DFT results

Sn2Sb2Se5 in P-3m1, no. 164 by r2SCAN meta-GGA => calculated energy gap 0.37 eV
hexagonal cadmium selenide by AMSET without the carriers' screening of phonons (r²SCAN's bands fitted to HSE06's, with spin-orbit coupling) => relative contribution of polar optical phonons to hole scattering in the pure crystal at 600 K 96 %, p-type power factor anisotropy at 600 K (AMSET, best-axis peak over worst-axis value at the same doping) 1.0, p-type PF_max (AMSET, best axis, 600 K) 8.7 μW/(cm K²), AMSET electrical conductivity at 600 K for a hole concentration of 10¹⁹ cm⁻³ 14 S/cm, hole mobility at p = 10¹⁹ cm⁻³ and 600 K (AMSET) 9 cm²/Vs
Zn2CaLi4 in Cmmm, no. 65 by Meep, on r²SCAN => extinction ratio of the wire grid at 193 nm -0.5 dB, optical transmission through the wire-grid polarizer (WGP) at 193 nm 12 %
chalcopyrite copper aluminum telluride by derived from AMSET without the carriers' screening of phonons (r²SCAN's bands fitted to HSE06's, with spin-orbit coupling), and from the phonons' Boltzmann equation (r²SCAN+rVV10) => n-type zT_max at 600 K with κ_lat extrapolated from 300 K 0.51